| formula | space group | method | result |
|---|---|---|---|
| C20H30Cl2MnN8O4 | P-1 | r²SCAN+rVV10 | mean Bader charge (Mn) 1.51 e; mean Bader charge (C) 0.36 e; mean Bader charge (O) -0.58 e; mean Bader charge (N) -0.92 e; mean Bader charge (H) 0.09 e; mean Bader charge (Cl) -0.76 e |
| Ba5Sn2As | I4/mcm | DFT-r2SCAN | mean Bader charge (Ba) 1.10 e; mean Bader charge (Sn) -1.68 e; mean Bader charge (As) -1.98 e |
| Ba2O6SbYb | Fm-3m | DFT-r2SCAN | mean Bader charge (Ba) 1.58 e; mean Bader charge (Yb) 2.15 e; mean Bader charge (Sb) 3.05 e; mean Bader charge (O) -1.39 e |
| NbSe3Ta | P2_1/m | DFT-r2SCAN | mean Bader charge (Ta) 1.51 e; mean Bader charge (Nb) 1.24 e; mean Bader charge (Se) -0.92 e |
| RhGa4Al | I4/mcm | DFT-r2SCAN | mean Bader charge (Rh) -1.93 e; mean Bader charge (Ga) 0.06 e; mean Bader charge (Al) 1.70 e |
| Al4Au3PdSr2 | P-4m2 | DFT-r2SCAN | mean Bader charge (Sr) 1.41 e; mean Bader charge (Pd) -1.51 e; mean Bader charge (Au) -2.48 e; mean Bader charge (Al) 1.53 e |
| MnCoRuSb | F-43m | DFT-r2SCAN | mean Bader charge (Mn) 0.70 e; mean Bader charge (Co) -0.08 e; mean Bader charge (Ru) -0.80 e; mean Bader charge (Sb) 0.18 e |
| Li2S4SiSr | I-42m | DFT-r2SCAN | mean Bader charge (Li) 0.89 e; mean Bader charge (Sr) 1.57 e; mean Bader charge (Si) 2.72 e; mean Bader charge (S) -1.52 e |